Calculated properties

According to LDA, a neutral Si vacancy defect (site 3 of 4) in monoclinic ordered Si0.5Ge0.5 (space group Pm) (32-atom cell, Ge-rich) (remark: doubtful: it includes the strain energy of another functional's geometry) has a defect formation energy of 2.92 eV.
According to GGA-PBE, a neutral O interstitial in B2 RuTi (space group Pm-3m) (32-atom cell, Ru-rich) has a defect formation energy of -1.17 eV.
At the GGA-PBE level, the (110) face of tetragonal ordered Nb0.5Ta0.5C (space group P4/mmm) (6.7 Å film) shows a mean distance to the nearest neighbour of 2.164 Å, a distance between the film's outermost nuclei of 4.652 Å and a shortest distance between two atoms of 2.086 Å.
At the rSCAN level, orthorhombic WNbTa2O8 (space group Pmmm) shows a density of states within about 0.4 eV of the Fermi level of 0.401 states/eV per atom.
According to GGA-PBE, the (001) face of face-centered cubic Li (17.2 Å film) has a density of states within about 0.2 eV of the Fermi level of 0.514 states/eV per atom.
According to BLYP, a neutral Ir vacancy in Nb3Ir (space group Pm-3n) (32-atom cell) has a density of states within about 0.4 eV of the Fermi level of 0.909 states/eV per atom.
At the LDA (VWN) level, B2 CdAg shows a density of states within about 0.4 eV of the Fermi level of 0.250 states/eV per atom.
At the r²SCAN level, a neutral Cd vacancy defect in trigonal ordered Mg0.5Cd0.5S (space group P3m1) (36-atom cell, from the pure elements) shows a defect formation energy of 4.74 eV.
According to LDA, the (11-20) surface of ZrSiC2 (space group R3m) (4.9 Å film) has a work function of 3.86 eV.
According to PBE+D3(BJ), As at the S position in a sheet of SnS2 (1 in 24) (remark: doubtful) has a work function of 6.47 eV.
At the GGA-PBE level, a neutral Sn-on-Si antisite defect in tetragonal ordered Sn0.5Si0.5O2 (space group P-421m) (24-atom cell) shows a calculated widest gap near the Fermi level of 2.009 eV and a calculated gap between filled and empty levels of 2.009 eV.
According to PET-MAD-S 1.6 (machine-learned potential), rhombohedral PbSiGe2 (space group R3m) has a bulk modulus of 55 GPa.